First-principles data

the copper gold antimonide CuAuSb$_{2}$ in Amm2 was studied in DFT-r2SCAN, where its volume-normalised absorption cross-section of a small spherical particle in water over 400–700 nm equals 18 μm²/μm³ and its volume-normalised absorption cross-section of a small spherical particle in water over 700–1350 nm equals 4.7 μm²/μm³.
ZnIn2Ga in P4/mmm was studied in DFT-r2SCAN, where its formation energy from the elements equals 0.12 eV atom⁻¹.
NiPd$_{4}$Zn intermetallic in P4/mmm was studied in DFT-r2SCAN, where its nearest-neighbour Ni–Pd distance equals 2.56 Å and its nearest-neighbour Pd–Zn distance equals 2.59 Å.
Within DFT-r2SCAN, Hf$_{2}$NbCo$_{2}$ intermetallic in Immm is found to have an elastic tensor component C$_{11}$ of 238 GPa, an elastic tensor component C$_{12}$ of 164 GPa, an elastic tensor component C$_{13}$ of 124 GPa, an elastic tensor component C$_{22}$ of 266 GPa, an elastic tensor component C$_{23}$ of 107 GPa and an elastic tensor component C$_{33}$ of 248 GPa.
FrOH·H$_{2}$O in Cmc2$_{1}$ was studied in r2SCAN shifted to the HSE06 gap, where its direct-transition absorption onset at α = 1 × 10⁴ cm⁻¹ equals 5.69 eV, its theoretical onset–gap separation (E$_{onset}$ − E$_{gap}$) equals 0.20 eV, its direct-transition absorption onset at α = 10 × 10⁴ cm⁻¹ equals 7.10 eV, its α at 589 nm (direct transitions only) equals 0.00 per μm and its ideal PCE at 0.5 μm absorber thickness (direct transitions only) equals 0.0 %.
Within r2SCAN+rVV10, C$_{9}$H$_{14}$CuF$_{3}$O$_{3}$S in P$\bar{1}$ is found to have a nearest-neighbour H–C distance of 1.09 Å, a nearest-neighbour C–F distance of 1.33 Å, a nearest-neighbour O–S distance of 1.43 Å and a nearest-neighbour Cu–C distance of 1.98 Å.
Within r2SCAN shifted to the HSE06 gap, NaHg2AcF8 in P2/m is found to have a long-wavelength refractive index of 1.61, a high-frequency dielectric constant of 2.58, a refractive index at a wavelength of 589 nm of 1.63, a birefringence Δn at long wavelengths of 0.031, a birefringence at 589 nm of 0.034 and an Abbe number of 46.
the scandium molybdenum boride Sc$_{3}$MoB$_{7}$ in Cmcm was studied in DFT-r2SCAN, where its Sc 3d projected DOS at the Fermi level (states/eV per Sc atom) equals 0.22, its Mo 4d projected DOS at the Fermi level (states/eV per Mo atom) equals 0.36 and its B 2p projected DOS at the Fermi level (states/eV per B atom) equals 0.058.
Within DFT-r2SCAN, the barium silver aluminum germanide Ba$_{2}$AgAl$_{3}$Ge$_{4}$ in P$\bar{4}$m2 is found to have a volume per atom of 22.8 Å^3/atom.
Within r2SCAN+rVV10, ZnHPO4·H2O in P-1 is found to have a m$_{e}$* of 0.47 m₀.
Within r2SCAN+rVV10, the vanadium molybdenum selenide V$_{2}$MoSe$_{6}$ in C2/m is found to have a V 3d projected DOS at the Fermi level (states/eV per V atom) of 0.36, a Mo 4d projected DOS at the Fermi level (states/eV per Mo atom) of 0.25 and a Se 4p projected DOS at the Fermi level (states/eV per Se atom) of 0.10.
AgIn6Ga2 in C2/m was studied in DFT-r2SCAN, where its volume-normalised absorption cross-section of a small spherical particle in water over 400–700 nm equals 5.2 μm²/μm³ and its volume-normalised absorption cross-section of a small spherical particle in water over 700–1350 nm equals 1.3 μm²/μm³.
Within DFT-r2SCAN, SmIr4B4 in P42/n (remark: metallic, and in good metals electrons carry most of the heat) is found to have a B/G of 3.08, a longitudinal acoustic velocity of 5.08 km s⁻¹, a S-wave velocity V$_{S}$ of 2.42 km s⁻¹, a Debye velocity of 2.72 km s⁻¹, a θ$_{Debye}$ of 346 K and a κ$_{ph}$,min of 1.0 W/m·K.
Within DFT-r2SCAN, the nickel zirconium nitride NiZr$_{2}$N$_{2}$ in I4/mmm is found to have a bulk resistivity times mean free path along the axis where the product is largest of 16.6 ×10⁻¹⁶ Ω m².
Within DFT-r2SCAN, Y2Ga6Al in P-3m1 (remark: metallic, and in good metals electrons carry most of the heat) is found to have an electronic thermal conductivity LσT at 300 K (Wiedemann–Franz) of 33 W/m·K, a B/G of 2.41, a longitudinal acoustic velocity of 4.55 km s⁻¹, a S-wave velocity V$_{S}$ of 2.35 km s⁻¹, a Debye velocity of 2.64 km s⁻¹, a θ$_{Debye}$ of 295 K and a κ$_{ph}$,min of 0.73 W/m·K.
Sc$_{2}$Ga$_{3}$Al intermetallic in P6$_{3}$/mmc was studied in DFT-r2SCAN, where its imaginary part of the dielectric constant due to interband transitions at 3 eV equals 21 and its imaginary part of the dielectric constant due to interband transitions at 5 eV equals 10.